Calculated properties

Crystal & Theory & Remark & log10 k$_{des}$(200 °C) in s⁻¹ & log10 k$_{des}$(300 °C) in s⁻¹ & log10 k$_{des}$(400 °C) in s⁻¹ \\
\hline
AlF$_{3}$ on the (321) surface of molybdenum & detailed balance with unit sticking on optB88-vdW//rev-vdW-DF2 & the same calculation in rev-vdW-DF2 missed its lab check on binding energies & -11.2 & -6.4 & -3.1 \\